First-principles data

## L21 NbCo2Al
PBEsol+DMFT results
highest long-lived on-site d-electron moment in the paramagnetic (PM) phase: 0.549 Bohr magnetons
max. d-shell μ_inst: 1.707 Bohr magnetons
quasi-particle mass in units of the bare band mass: 1.999

## Ti5C4N (Immm), (010) biaxial strain, ε = +2.25%
r2SCAN results
distance from nitrogen to the furthest atom in its first coordination sphere: 2.223 Å
strain perpendicular to the (010) plane: -0.956 %

## ZrInSn (Cmcm)
PET-MAD-S 1.6 (machine-learned potential) results
remark: without LO-TO splitting
ω_max(Γ): 205 cm^-1

## InAl3As4 (Fmmm)
TASK results
calculated band-gap energy: 0.00 eV